1. KAg2BiCl6 [R-3, no. 148]: PET-MAD-S 1.6 (machine-learned potential) (remark: without LO-TO splitting) highest-frequency Γ mode without LO–TO splitting 247 cm⁻¹